Simulation summary

The Va(Ca)⁰ defect in orthorhombic Ca₂VO₃ (Immm, No. 71) (36-atom host supercell) was studied in r2SCAN+D3(BJ), where its total magnetization of the cell equals 2 Bohr magnetons and its largest local magnetic moment (spin contribution) equals 2.350 Bohr magnetons.

Within r2SCAN+rVV10, the v(Ni)⁰ defect in orthorhombic Cs₂Pt₂NiSe₄ (Fmmm, No. 69) (36-atom host supercell) is found to have a calculated maximum gap around the Fermi energy of 0.726 eV and a calculated energy of the lowest unoccupied state relative to the highest occupied state of 0.108 eV.

Within optB88-vdW, a (001) slab of orthorhombic La₂HfZrPt₂ (Ibam, No. 72) (slab thickness = 9.3 Å) is found to have an average DOS within approximately ±0.2 eV of the Fermi level of 1.061 states/eV per atom.

The (010) surface of La2ZnPtO6 (P21/c) (8.6 Å film) was studied in PBEsol, where its calculated band gap E_g equals 0.35 eV.

triclinic In₁₂C₂P₃N (P1, No. 1) was studied in PET-MAD-S 1.6 (machine-learned potential), where its aggregate shear-wave velocity V_S equals 1.742 km s⁻¹ and its Debye temperature from elastic wave velocities equals 211.9 K.

A 2D sheet of trigonal Nb₃TeI₇ (P3m1, No. 156) (1-layer) was studied in r2SCAN+D3(BJ), where its energy of cleavage equals 0.30 J/m2.

The v(S)⁰ defect (site 3 of 3) in orthorhombic Mo₂S₃Te (Pmc2₁, No. 26) (24-atom supercell, referenced to the pure elements) was studied in SevenNet-l3i5 (machine-learned potential) (remark: doubtful: it includes the strain energy of another functional's geometry), where its defect formation enthalpy ΔH_f equals 2.25 eV.

A (112̄0) slab of trigonal BaSr₂Ca₄ (P3m1, No. 156) (slab thickness = 4.0 Å) was studied in HSE06, where its calculated band gap E_g equals 0.00 eV.

Within HSE06+D3(BJ), 1T-NbS₂ (P3̄m1, No. 164) is found to have an average DOS within approximately ±0.4 eV of the Fermi level of 0.402 states/eV per atom, a G_Hill of 49.57 GPa, a Young's modulus (Voigt–Reuss–Hill average) of 116.4 GPa, a C11 of 199.1 GPa, a C12 of 34.79 GPa and a C13 of 12.17 GPa.

Within LDA, rhombohedral Nb₂Cr₃Al (R3̄m, No. 166) is found to have an average DOS within approximately ±0.4 eV of the Fermi level of 0.664 states/eV per atom.

The (100) surface of PdTl2Br2Cl4 (I4/mmm) (10.4 Å film) was studied in HSE06, where its mean distance to the closest neighbouring atom equals 2.581 angstrom, its film thickness (nucleus to nucleus) equals 10.31 angstrom and its min. internuclear distance equals 2.300 angstrom.

The Co(Mo) defect in 2H-MoS₂ (1-in-8 replacement) was studied in r2SCAN+rVV10, where its substitutional energy equals 3.97 eV.

orthorhombic Sc₅Rh₆Ga (Immm, No. 71) was studied in MACE-MPA-0 (machine-learned potential), where its mean atomic volume equals 16.2 A^3/atom.

MgY2ZrO6 (P21/c) was studied in r2SCAN+rVV10, where its calculated maximum gap around the Fermi energy equals 5.009 eV and its calculated energy of the lowest unoccupied state relative to the highest occupied state equals 5.009 eV.

hexagonal Co₆BSiGe (P6̄, No. 174) was studied in LDA, where its average DOS within approximately ±0.4 eV of the Fermi level equals 1.165 states/eV per atom, its spin polarization P close to the Fermi level equals -32.46 %, its largest local magnetic moment (spin contribution) equals 0.759 Bohr magnetons, its MAE (positive for easy axis) equals -0.014 meV atom⁻¹, its MAE density (easy axis if positive) equals -0.227 MJ/m³ and its orbital magnetic moment of the most magnetic element equals 0.032 Bohr magnetons.

cubic CaPtPdIn (F4̄3m, No. 216) was studied in MACE-MPA-0 (machine-learned potential), where its mean atomic volume equals 19.4 A^3/atom.

A (112̄0) slab of rhombohedral MgTi₂C (R3̄m, No. 166) (slab thickness = 9.2 Å) was studied in AM05, where its average DOS within approximately ±0.2 eV of the Fermi level equals 0.846 states/eV per atom.

A (010) film of NbPd2 (about 10 Å thick, with Ni for the outermost Pd) was studied in PBEsol, where its calculated band gap E_g equals 0.00 eV.

The Si(In)⁰ defect in cubic Cr₆InSi (Pm3̄, No. 200) (32-atom host supercell) was studied in r2SCAN, where its average outward displacement of the defect's nearest neighbors equals -0.108 angstrom and its maximum host-atom displacement Δr_max equals 0.109 angstrom.

The Sc(Nb) defect (3-fold site) in trigonal Ba₅Nb₄O₁₅ (P3̄m1, No. 164) (1-in-4 replacement) was studied in LDA, where its total magnetization of the cell equals 2 Bohr magnetons and its largest local magnetic moment (spin contribution) equals 0.551 Bohr magnetons.

Within r2SCAN, the Zn(In) defect in cubic La₆In₂CO (Fm3̄m, No. 225) (1-in-8 replacement) is found to have a unit-cell parameter a of 10.33 angstrom, an average distance from the dopant site to its 12 nearest neighbors of 3.629 angstrom and a volume change per atom of -0.397 %.

Within rev-vdW-DF2, the Ge(Se) defect in rhombohedral Ag₃NO₃Se (R3c, No. 161) (1-in-4 replacement) is found to have a total magnetization of the cell of 0.001 Bohr magnetons and a largest local magnetic moment (spin contribution) of 0.000 Bohr magnetons.

The As(Sn) defect (next to 2 Si and 2 Sn) in triclinic Sn₂GeSi₁₁ (P1, No. 1) (1-in-4 replacement) was studied in HSE06, where its average DOS within approximately ±0.4 eV of the Fermi level equals 0.169 states/eV per atom.

The Cu(Ni) defect in rhombohedral IrNi (R3̄m, No. 166) (1-in-16 replacement) was studied in LDA, where its average DOS within approximately ±0.4 eV of the Fermi level equals 1.518 states/eV per atom.

Within r2SCAN, monoclinic Y₆AsSe₅ (C2/m, No. 12) is found to have an average DOS within approximately ±0.4 eV of the Fermi level of 0.437 states/eV per atom.

Within LDA, the v(Nb)⁰ defect (site 1 of 2) in trigonal PtTiNb₂S₈ (P3m1, No. 156) (36-atom host supercell) is found to have an average DOS within approximately ±0.4 eV of the Fermi level of 0.419 states/eV per atom.

The v(Au)⁰ defect (site 1 of 5) in triclinic Mg₂Au₉ (P1̄, No. 2) (33-atom host supercell) was studied in r2SCAN, where its average outward displacement of the defect's nearest neighbors equals -0.054 angstrom and its maximum host-atom displacement Δr_max equals 0.091 angstrom.

Within PBEsol, CoIrAl2O8 (Immm) (remark: doubtful) is found to have a G_Hill of 115.4 GPa, a Young's modulus (Voigt–Reuss–Hill average) of 296.5 GPa, a highest Γ-point phonon frequency of the simulation cell of 833.3 1/cm, an alloy formation enthalpy from the Cmmm parent compounds IrAlO₄ and CoAlO₄ of -42.35 meV atom⁻¹, a VRH Poisson's ratio of 0.285 and a polycrystalline longitudinal sound velocity of 7.716 km s⁻¹.

The N(O) defect (site 1 of 3) in monoclinic YGaO₃ (C2/c, No. 15) (1-in-24 replacement) was studied in r2SCAN+rVV10, where its total magnetization of the cell equals 1 Bohr magnetons and its largest local magnetic moment (spin contribution) equals 0.649 Bohr magnetons.

A (112̄0) slab of trigonal AlBNP (P3m1, No. 156) (slab thickness = 6.3 Å) was studied in r2SCAN, where its calculated band gap E_g equals 2.26 eV.

A (110) slab of orthorhombic Mg₂ZnS₂Se (Cmc2₁, No. 36) (slab thickness = 12.0 Å) was studied in HISS, where its ionization potential (IP) equals 7.43 eV.

The Hᵢ⁰ defect in trigonal MgCdZn₄S₆ (P3m1, No. 156) (36-atom host supercell) was studied in mBEEF (remark: doubtful: the moment doesn't fit the electron count, so bands are partly filled on this k-mesh), where its total magnetization of the cell equals 0.875 Bohr magnetons and its largest local magnetic moment (spin contribution) equals 0.193 Bohr magnetons.